Simulation summary

low-cristobalite SiO2(101) covered with OCH3 at an areal density of 4.9 nm⁻², Ga atom (in C2H6Ga; bonded to 2 C, and to O of the surface) of reacted GaMe3 (split into C2H6Ga (on O) and C2H6 (with CH3 from the slab, with no bond to the surface)), at a coverage of 0.61/nm² | r²SCAN ΔSCF on r²SCAN+rVV10 geometries (remark: not checked against measurements; other products may be lower) | core-level Ga 2p3/2 binding-energy shift (relative to Ga bonded to 3 C in gaseous GaMe3): -1.25 eV | initial-state part of the Ga 2p3/2 shift (relative to Ga bonded to 3 C in gaseous GaMe3): -0.61 eV | final-state (screening) part of the Ga 2p3/2 shift (relative to Ga bonded to 3 C in gaseous GaMe3): -0.64 eV
hydroxylated β-Ga2O3(010), with 5.8 terminal OH and 5.8 bridging OH per nm², Ga atom (in C2H6GaO; bonded to O and C, and to 2 O of the surface) of the adsorbed product of the step O-GaEt2* + H2O → O-GaEt(OH)* + C2H6 (earlier: GaEt3 binds at O-H and loses Et as C2H6), coverage 0.73 per nm² | PBEsol ΔSCF on r²SCAN+rVV10 geometries (remark: not checked against measurements; the product may have lower forms) | core-level Ga 2p3/2 binding-energy shift (relative to Ga bonded to 3 C in gaseous GaEt3): -0.03 eV
bare GaAs (110) substrate, surface Ga atom (bonded to 3 As, and to Co of the adsorbate; 0.3 Å below the adsorbate-free surface's top heavy atom) beside intact adsorbed CoCp(CO)2, at a coverage of 0.74/nm² | r²SCAN ΔSCF on r²SCAN+rVV10 geometries (remark: its lab check passed, but had no case like this) | core-level Ga 2p3/2 binding-energy shift (relative to the substrate's own line): 0.09 eV | initial-state part of the Ga 2p3/2 shift (relative to the substrate's own line): -0.05 eV | final-state (screening) part of the Ga 2p3/2 shift (relative to the substrate's own line): 0.14 eV
bare Si0.5Ge0.5(100) in the p(2×2) buckled-dimer reconstruction, Ga atom (in C4H10Ga; bonded to 2 C, and to Ge of the surface) of reacted GaEt3 (split into C4H10Ga (on Ge) and C2H5 (on Si)), at a coverage of 0.82/nm² | r²SCAN ΔSCF on r²SCAN+rVV10 geometries (remark: not checked against measurements; one random arrangement of the alloy; other products may be lower) | core-level Ga 2p3/2 binding-energy shift (relative to Ga bonded to 3 C in gaseous GaEt3): -0.84 eV | initial-state part of the Ga 2p3/2 shift (relative to Ga bonded to 3 C in gaseous GaEt3): 1.37 eV | final-state (screening) part of the Ga 2p3/2 shift (relative to Ga bonded to 3 C in gaseous GaEt3): -2.21 eV
amorphous InGaZnO4 with 6.9 OH groups/nm², Ga atom (in C2H5Ga; bonded to C, and to 3 O of the surface) of the adsorbed product of the step O-H* + O-GaEt2* → (O)2GaEt* + C2H6 (earlier: GaEt3 binds at O-H and loses Et as C2H6), at a coverage of 0.86/nm² | PBEsol ΔSCF on r²SCAN+rVV10 geometries (remark: not checked against measurements; one small patch, and a learned potential made the glass; the surface is metastable, as it has a lower form; the product may have lower forms) | core-level Ga 2p3/2 binding-energy shift (relative to Ga bonded to 3 C in gaseous GaEt3): -0.72 eV
bare GaN (10-10) substrate, surface Ga atom (bonded to H and 3 N; 0.2 Å above the adsorbate-free surface's top heavy atom) beside the adsorbed product of the step H2 → H* + H* (H2 dissociates at a bond to H), at a coverage of 1.01/nm² | PBEsol ΔSCF on r²SCAN+rVV10 geometries (remark: its lab check passed, but had no case like this; the product may have lower forms) | core-level Ga 2p3/2 binding-energy shift (relative to the substrate's own line): 0.26 eV
clean W(110), Ga atom (bonded to 3 C, and to 3 W of the surface) of intact adsorbed GaEt3, at a coverage of 0.88/nm² | PBEsol ΔSCF on r²SCAN+rVV10 geometries (remark: not checked against measurements; at best metastable, as a reacted form is lower) | core-level Ga 2p3/2 binding-energy shift (relative to Ga bonded to 3 C in gaseous GaEt3, after adding the adsorbate-free surface's work function): -1.81 eV
bare In0.5Ga0.5As (110) substrate, surface Ga atom (bonded to 3 As, and to O of the adsorbate; 0.6 Å below the adsorbate-free surface's top heavy atom) beside intact adsorbed H2O2, at a coverage of 0.69/nm² | PBEsol ΔSCF on r²SCAN+rVV10 geometries (remark: its lab check passed, but had no case like this; the alloy is an ordered stand-in; at best metastable, as a reacted form is lower) | core-level Ga 2p3/2 binding-energy shift (relative to the substrate's own line): 0.13 eV
(-111)-oriented monoclinic HfO2 after surface hydroxylation (2.3 × 10¹⁴ terminal and 2.3 × 10¹⁴ bridging OH groups/cm²), Ga atom (in C4H12GaN2; bonded to 2 N, and to 2 O of the surface) of the adsorbed product of the step O-H* + Ga(NMe2)3 → O-Ga(NMe2)2* + HNMe2, at a coverage of 0.76/nm² | HSE06 ΔSCF on r²SCAN+rVV10 geometries (remark: not checked against measurements; the product may have lower forms) | core-level Ga 2p3/2 binding-energy shift (relative to Ga bonded to 3 N in gaseous Ga(NMe2)3): -0.36 eV